With GGA-PBE, we obtain for SnZrBa2O6 (Fm-3m) a formation energy of -2.8 eV per atom.

Calculations on Cu2Mg3P2S (P4/mmm) with r2SCAN+D4 (remark: doubtful: it includes the strain energy of another functional's geometry) yield a formation energy of -0.7 eV per atom.

Calculations on ordered Mg0.25Zn0.75S (Pm) with r²SCAN yield a formation energy of -1.1 eV per atom.

With GGA-PBE, we obtain for NbHfPb2O6 (P4/mmm) (remark: doubtful: it includes the strain energy of another functional's geometry) a formation energy of -2.2 eV per atom.

Calculations on TlAgSe2 (P3m1) with GGA-PBEsol yield a formation energy of -0.1 eV per atom.

With GGA-PBE, we obtain for RuZrSr2O6 (I4/m) a formation energy of -2.5 eV per atom.

Calculations on SiCO4 (C2) with SevenNet-l3i5 (machine-learned potential) yield a formation energy of -1.9 eV per atom.

Calculations on silver bifluoride (AgHF2) (R-3m) with PBE+D4 yield a formation energy of -1.3 eV per atom.

Calculations on NiCoPd2Ge2Si2 (Pm) with GGA-PBEsol yield a formation energy of -0.5 eV per atom.

Calculations on Sn3Se2S4 (P-1) with r2SCAN+D3(BJ) yield a formation energy of -0.5 eV per atom.

Calculations on ordered GaP0.5As0.5 (Ima2) with GGA-PBEsol yield a formation energy of -0.4 eV per atom.

With PET-OMat-S+D3(BJ) (machine-learned potential), we obtain for Ga2Al2AsPSb2 (Pm) a formation energy of -0.2 eV per atom.